| crystal | system | functional | remark | water coverage [H2O per nm²] |
|---|---|---|---|---|
| (110) surface of tetragonal (P42/nmc) Hf0.5Zr0.5O2 | indexed on the primitive cell, with water at a chemical potential of -1.0 eV from a free molecule's energy at 0 K, lowest termination found | r2SCAN+rVV10 | not checked against measurements | 7.6 |
| the (110) surface of polar orthorhombic (Pmn21) HfO2 | with water at a chemical potential of -1.0 eV from a free molecule's energy at 0 K, lowest termination found | r2SCAN+rVV10 | not checked against measurements | 8.6 |
| exposed (001) plane of ZrO2 in the polar orthorhombic Pca21 structure | polar axis c, with water at a chemical potential of -1.0 eV from a free molecule's energy at 0 K, lowest termination found, mean of both sides, with H⁺ taken off on the polarization's positive face and H⁺ added on its negative one | r2SCAN+rVV10 | not checked against measurements | 7.5 |
| (0001) surface of α (corundum, R-3c) Al2O3 | with water at a chemical potential of -1.5 eV from a free molecule's energy at 0 K, lowest termination found | r2SCAN+rVV10 | not checked against measurements | 5.1 |
| (001) surface of brookite (Pbca) TiO2 | long axis a, with water at a chemical potential of -1.0 eV from a free molecule's energy at 0 K, lowest termination found | r2SCAN+rVV10 | not checked against measurements | 6.0 |